DFT results

crystal  space group  functional  computed min. direct gap [eV]  expt.
AgFPbS  #129  hybrid DFT (HSE06)  2.64  -
HgSe  I4/m  hybrid DFT (HSE06)  2.08  HgSe (F-43m): band gap = 0.0 eV (zero-gap material)
Ba2Cu2Se5U  #12  r²SCAN+rVV10  0.61  -
PtAu2Cl4  C2/m  hybrid DFT (HSE06)  3.31  -